Computed values

Li5ReN4 in Pmmn / r²SCAN / volume: 10.8 Å³/atom